First-principles data

## gas-phase ligand exchange between SiH₂I₂ and Al(CH₃)₃ to form SiHI₂CH₃ and AlH(CH₃)₂
PBE0-D3(BJ)//ωB97X-D3(BJ) results
remark: not checked against measurements
enthalpy of reaction at 298 K: -13.0 kJ mol⁻¹

## InGaZnO₄ in the amorphous state, Ga atom (bonded to 4 O; 3.46 Å from the defect) at an O vacancy (charge 0; the missing O was bonded to 1 In and 3 Zn; nearest metals Zn at 1.7 Å, Zn at 1.9 Å, In at 2.0 Å, Zn at 2.5 Å and Ga at 3.5 Å)
DFT (r2SCAN) results
remark: such values missed their lab check; a learned potential made the glass; it may ionize in a larger cell
gallium-71 quadrupolar coupling C_Q: 19.7 MHz
asymmetry ηQ of the quadrupole coupling tensor: 0.57

## nitrogen–phosphorus neutral-atom pair in isolation, state: lowest found, energy reference: free atoms
scalar-relativistic r2SCAN results
remark: not checked against measurements
two-body interaction energy at 0.1 Å separation: 7976.7 eV
two-body interaction energy at 0.125 Å separation: 5606.8 eV
two-body interaction energy at 0.15 Å separation: 4150.8 eV
two-body interaction energy at 0.2 Å separation: 2514.5 eV
two-body interaction energy at 0.25 Å separation: 1630.5 eV
two-body interaction energy at 0.3 Å separation: 1092.6 eV

## reaction Si3H8* → SiH3SiH2* + SiH3* on Si-terminated tetragonal MoSi2(112) precovered with 12.1 O per nm², slab area 1.24 × 10⁻¹⁴ cm² per cell
r2SCAN+rVV10//rev-vdW-DF2 results
remark: the same calculation in rev-vdW-DF2 missed its lab check on clean surfaces' barriers; the surface itself rearranges; the layer has a lower arrangement that the search missed; may include a further rebuilding of the surface; a lower path, on which other bonds change too, may exist; only an estimate, as no saddle converged
activation energy from the adsorbed reactant: 1.34 eV
transition-state energy relative to the separately adsorbed products: 1.42 eV

## an isolated pair of neutral Ar and Au atoms, lowest electronic state found, positive if the Au end is positive
scalar-relativistic r2SCAN results
dipole at 1.3 Å internuclear separation: -1.44 D
dipole at 1.4 Å internuclear separation: -1.83 D
dipole at 1.5 Å internuclear separation: -2.16 D
dipole at 1.6 Å internuclear separation: -2.41 D
dipole at 1.8 Å internuclear separation: -2.66 D
dipole at 2 Å internuclear separation: -2.62 D

## Si(100)-(2×1), with one Cl on each dimer atom, C atom (in C4H10Ga; bonded to 2 H, C and Ga; one of 2 alike) of reacted GaEt3 (split into C4H10ClGa (with Cl from the slab, with no bond to the surface) and C2H5 (on Si)), coverage 0.85 per nm²
r2SCAN on r2SCAN+rVV10 geometries results
remark: other products may be lower
atoms-in-molecules (AIM) charge on C in the ground state: -0.39 e
Bader atomic charge q(C) in the core-hole final state, hole charge counted: -1.19 e
core-hole-induced increase in the adsorbate's Bader electron count (overestimates CT): 0.16

## gaseous SnMeEt, name: ethyl(methyl)tin
ωB97M-V without VV10//ωB97X-D3(BJ) results
remark: not checked against measurements
average static electronic dipole polarizability: 13.1 Å^3

## surface reaction between AlH₃Cl* and WO₂Cl* giving WHO₂Cl* and AlH₂Cl* on tungsten (110)
rev-vdW-DF2 results
remark: this method puts whole depositions too far uphill
reaction energy for separately adsorbed reactants and products: 0.23 eV